First-principles data

[RPBE//rev-vdW-DF2] CCHCCCH(C)O* → CCHCC* + CCHO* on Ru(10-15) (remark: not checked against measurements): Δ_rE for separately adsorbed species = -1.31 eV
[r²SCAN+rVV10//rev-vdW-DF2] bond-breaking step that turns adsorbed NH2CH2CH2N into adsorbed NHCH2CH2N plus hydrogen adatom on Al/Ni-terminated NiAl(110) (remark: not checked against measurements): Δ_rE for separately adsorbed species = -0.02 eV
[optB88-vdW//rev-vdW-DF2] reaction of adsorbed Al(CH3)3F with adsorbed MoF5 to form adsorbed Al(CH3)2F and Mo(CH3)F5 on Mo(321) (remark: this method puts whole depositions too far uphill; a bond is so stretched that an adsorbate may be little more than its pieces): Δ_rE for separately adsorbed species = 0.40 eV
[rev-vdW-DF2] reaction Rh(CH2CHCHCH2)(Cp)* + H* → Rh(CH2CHCHCH2)* + CpH* on Rh(111) (remark: this method puts whole depositions too far uphill): Δ_rE for separately adsorbed species = 0.04 eV
[rev-vdW-DF2] the reaction CH3* → CH2* + H* on Ir(211) (remark: not checked against measurements): Δ_rE for separately adsorbed species = -0.44 eV
[rev-vdW-DF2] the reaction CCN* → C2* + N* on Al-terminated RuAl(100) (remark: not checked against measurements): Δ_rE for separately adsorbed species = 0.41 eV
[rev-vdW-DF2] the reaction cyclo[C(CH2CH3)(SiH2)CHCHCHCH]* → cyclo[C(CH2CH3)(SiH)CHCHCHCH]* + H* on Ni/Si-terminated NiSi(111) (remark: not checked against measurements; the surface itself rearranges): Δ_rE for separately adsorbed species = -0.65 eV
[RPBE//rev-vdW-DF2] reaction Ti(N(CH3)2)2Cp(NH)* → Ti(N(CH3)2)2CpN* + H* on N/Ti-terminated TiN(100) (remark: this method puts whole depositions too far uphill): Δ_rE for separately adsorbed species = 0.77 eV
[rev-vdW-DF2//r²SCAN+rVV10] amorphous HfO2 with 6.7 OH/nm², reaction O-H* + HfI4 → O-HfI3* + HI at a full inhibitor layer of ethanol (bound by EtOH + OH* → C2H5O* + H2O; 5.9 per nm²), A = 1.19 nm² per cell (remark: not checked against measurements; one patch of a glass that a learned potential made; the separated products may be too high): reaction energy from the separated reactants to the separated products = 0.18 eV
[r²SCAN+rVV10//rev-vdW-DF2] cyclo[CCH2CH2CHCHCHCH2CH](ads) → cyclo[CCH2CHCHCHCHCH2CH](ads) + H(ads) on the Al-terminated (001) surface of θ-CuAl2 (remark: not checked against measurements): Δ_rE for separately adsorbed species = 0.64 eV
[r²SCAN+rVV10] amorphous organosilicate dielectric (SiCOH) with a CH2 bridge fraction of 0.25 (model composition Si32C16O48H32), reaction Si-O + H2O → Si-OH + H-O of one molecule with one Si-O bond, site-averaged over 3 representative bonds (remark: this method missed its lab check on reaction energies; the glass is a bond-switching model): reaction energy ΔE referenced to the isolated molecule and the bare glass, negative if favorable = 0.73 eV
[RPBE//rev-vdW-DF2] cyclo[CCCHCHCH]* → CHCHCHCC* on Si-terminated PtSi(011) (b < a < c) (remark: not checked against measurements; the surface itself rearranges): Δ_rE for separately adsorbed species = 0.99 eV
[r²SCAN on r²SCAN+rVV10 geometries] hydrogenated amorphous silicon carbide (a-SiC:H, 42 at.% H, Si40C44H60 cell), reaction Si-Si + H2 → Si-H + H-Si of one molecule with one Si-Si bond, site-averaged over 3 representative bonds (remark: the same calculation in r2SCAN+rVV10 missed its lab check on reaction energies; the glass is a bond-switching model): reaction energy ΔE referenced to the isolated molecule and the bare glass, negative if favorable = 0.76 eV
[optB88-vdW//rev-vdW-DF2] bond-breaking step that turns adsorbed CH3CH2C into adsorbed CH3CHC plus hydrogen adatom on Co/Si-terminated CoSi(100) (remark: not checked against measurements): Δ_rE for separately adsorbed species = 0.38 eV
[rev-vdW-DF2] the reaction CH3CH* → CH3C* + H* on Cu(111) (remark: not checked against measurements): Δ_rE for separately adsorbed species = 0.17 eV
[RPBE//rev-vdW-DF2] Ta(C2H5)I4(a) + H(a) → TaI4(a) + C2H6(a) on Al3Ta(110) (Al-terminated) (remark: this method puts whole depositions too far uphill): Δ_rE for separately adsorbed species = -2.02 eV